Calculated properties

With RPBE on rescaled r²SCAN geometries, we obtain for a freestanding (100) thin film (t = 3.04 nm) of copper (Fm-3m, no. 225) (conduction along [011] at 300 K, 17 atomic planes thick) (remark: not checked against measurements) a G_ball/W of 44.0 G₀/nm, a ballistic Landauer conductance per cross-sectional area G/A of 1.09 ×10¹⁵ S/m², a ratio of ballistic conductance per cross-sectional area to that of the bulk of 0.976 and a CRTA conductivity divided by the bulk value at identical τ of 0.927. With rev-vdW-DF2, we obtain for the loss of one O atom from adsorbed CO2 to the Mo(110) surface, leaving CO* and O*, at an oxygen precoverage of 10.7 atoms per nm² (surface cell area 1.12 nm²) (remark: not checked against measurements; the layer has a lower arrangement that the search missed) a reaction energy for separately adsorbed reactants and products of -1.86 eV. With HSE, we obtain for Mg substituting for Si neighboring P substituting for Si in α-quartz silica (charge 0, spin 1/2, about C1 symmetry, nucleus: Si with 4 O at 1.58 to 1.64 Å, 4.02 Å from the atom with the most spin) (remark: HSE06, which gave the structure, may spread the hole too far; the isotropic part lacks core polarization) a ²⁹Si A-tensor principal component of least magnitude of 5.40 MHz, an intermediate-magnitude principal value of the ²⁹Si hyperfine tensor of 7.55 MHz and a silicon-29 hyperfine interaction along the principal axis of strongest coupling of 7.78 MHz. Calculations on the band of the wag of SiH2 bonded to I and N (one mode per cell) at the reacting site after the step N-H* + SiH2I2 → N-SiH2I* + HI on β-Si3N4(0001) with 6.0 NH2 and 6.0 NH per nm² (1.5 nm² cell) with GGA-PBEsol (remark: such values missed their lab check in r2SCAN+rVV10; the product may have lower forms) yield a harmonic vibrational frequency of 816 cm^-1. With LAK on r²SCAN geometries, we obtain for an O atom (bonded to 4 Ga; 3.84 Å from the defect) at interstitial H (charge +1; as a hydroxyl; nearest metals Ga at 2.2 Å, Ga at 2.3 Å, Ga at 2.6 Å, Ga at 2.9 Å and Ga at 2.9 Å) in amorphous Ga2O3 (remark: such values missed their lab check; a learned potential made the glass; includes a lasting rearrangement of the glass) an electric quadrupole coupling constant C_Q of the O-17 nucleus of -2.97 MHz. Calculations on a single Al adatom on bare Si(100), with buckled dimers (p(2×2)) with transition-state theory on HSE06//r²SCAN+rVV10 with r²SCAN+rVV10's prefactor (remark: the same calculation in r2SCAN+rVV10 missed its lab check on barriers; may depend on the cell and k-mesh) yield a hop frequency per pathway in the easiest direction at 25 °C of 2.2e+09 s⁻¹, a hop frequency per pathway in the easiest direction at 100 °C of 9.7e+09 s⁻¹, a hop frequency per pathway in the easiest direction at 250 °C of 5.1e+10 s⁻¹ and a hop frequency per pathway in the easiest direction at 400 °C of 1.3e+11 s⁻¹. Calculations on the reaction O(surface) + F2(g) → 2 F(surface) + 1/2 O2(g) on surface of amorphous HfO2, initially clean, on which O atoms at an areal density of 5.0 nm⁻² have each been replaced with 2 F (1.20 nm² surface cell) with HSE06//r²SCAN+rVV10 (remark: not checked against measurements; a rebuilt layer, which a real surface needn't reach; one patch of a glass that a learned potential made) yield a mean reaction energy between zero coverage and this coverage of -5.12 eV. With r²SCAN, we obtain for a freestanding (100) thin film (t = 0.65 nm) of titanium monosilicide (Pnma, no. 62) (slab of 8 atomic planes cleaved to leave Ti 0.86 Å above the underlying Si plane on each face, conduction along [001] at 300 K) (remark: not checked against measurements; very sensitive to the Fermi level) a width-normalized ballistic conductance at ΔEF = -0.2 eV of 3.89 G₀/nm, a width-normalized ballistic conductance at ΔEF = -0.1 eV of 1.56 G₀/nm, a width-normalized ballistic conductance at ΔEF = +0.1 eV of 2.64 G₀/nm and a width-normalized ballistic conductance at ΔEF = +0.2 eV of 4.94 G₀/nm.